First-principles data

DFT (r2SCAN) predicts that NaCuCl₃ [Pnma] has a computed bandgap of 0.77 eV.